{"formula": "F-exchanged Ge(100)-(2×1):Cl (one Cl per dimer atom) with 3.1 Cl per nm² converted to F", "case": "in-plane supercell area: 1.28 nm2", "xc": "r2SCAN+rVV10", "remark": "this method missed its lab check on level shifts", "shift of the vacuum level from the unmodified surface, relative to the potential deep in the slab [eV]": 0.32}
{"formula": "rutile SnO2(110) hydroxylated with 4.7 terminal + 4.7 bridging OH nm⁻², with 2.3 OH nm⁻² exchanged for Br", "case": "in-plane supercell area: 1.29 nm2", "xc": "HSE06//r2SCAN+rVV10", "remark": "sensitive to the slab's thickness", "shift of the vacuum level from the unmodified surface, relative to the potential deep in the slab [eV]": 0.47}